First-principles data

r2SCAN predicts that the (01-12) facet of rhombohedral BaCa₂V₂O₈ (space group R-3, #148) (top layer O, then Ca, O and V, from the bulk band edges) has an ionization potential (IP) of 6.7 eV.

HSE06 predicts that the (100) facet of monoclinic CaMoO₃ (space group P2₁/c, #14) (top layer O, then Mo and O, from the bulk band edges) has an ionization potential (IP) of 4.2 eV.

r2SCAN predicts that the (210) surface of Ca3ZnO4 (space group P4/mmm) (ending in Ca2O2 over CaZnO2, from the bulk band edges) has an ionization potential (IP) of 3.6 eV.

HSE06 predicts that the (103) facet of tetragonal Ag₂CdGeS₄ (space group I-42m, #121) (top layer S, then Ge, from the bulk band edges) has an ionization potential (IP) of 6.3 eV.

HSE06 predicts that the (10-10) facet of hexagonal NaSm₃SiS₇ (space group P6₃, #173) (top layer half a plane of Na, then S, from the bulk band edges) (remark: 4f levels left out) has an ionization potential (IP) of 4.6 eV.

r2SCAN predicts that the (101) facet of tetragonal Cu₂InGaS₄ (space group I-4, #82) (top layer Cu, then S, from the bulk band edges) has an ionization potential (IP) of 5.2 eV.

HSE06 gives the (001) surface of Ba5TeSe4 (space group Immm) (ending in half a plane of BaTe over Se, from the bulk band edges) an ionization potential (IP) of 5.2 eV.

r2SCAN gives the (10-12) facet of trigonal SrRhTeO₆ (space group P-31c, #163) (top layer 4 O, then RhTe, from the bulk band edges) an ionization potential (IP) of 5.8 eV.

r2SCAN gives the (10-10) facet of hexagonal Li₃As (space group P6₃/mmc, #194) (top layer half a plane of Li, then Li₂As, from the bulk band edges) an ionization potential (IP) of 3.1 eV.

r2SCAN+U predicts that the (110) surface of Sr3CoRuO6 (space group C2/c) (ending in Sr over O and O, from the bulk band edges) has an ionization potential (IP) of 2.8 eV.

r2SCAN predicts that the (010) facet of monoclinic Ba₂ZnSi₂O₇ (space group C2/c, #15) (top layer 2 Ba, then 2 O, from the bulk band edges) has an ionization potential (IP) of 3.9 eV.

r2SCAN+rVV10 gives the (11-20) facet of rhombohedral HgInPSe (space group R3m, #160) (top layer HgInPSe, then HgInPSe, from the bulk band edges) an ionization potential (IP) of 5.4 eV.

r2SCAN predicts that the (10-10) facet of hexagonal Y₃CoAlS₇ (space group P6₃, #173) (top layer S, then S and Y, from the bulk band edges) has an ionization potential (IP) of 5.7 eV.

HSE06 predicts that the (101) facet of tetragonal Li₂SrGeS₄ (space group I-42m, #121) (top layer half a plane of Sr, then S, from the bulk band edges) has an ionization potential (IP) of 5.2 eV.

r2SCAN+U predicts that the (100) facet of triclinic BaCoP₂O₇ (space group P-1, #2) (top layer O, then O and BaCoO, from the bulk band edges) has an ionization potential (IP) of 6.7 eV.

r2SCAN gives the (001) facet of orthorhombic Mg₃MoN₃ (space group Cmcm, #63) (top layer Mg₃MoN₃, then Mg₃MoN₃, from the bulk band edges) an ionization potential (IP) of 3.5 eV.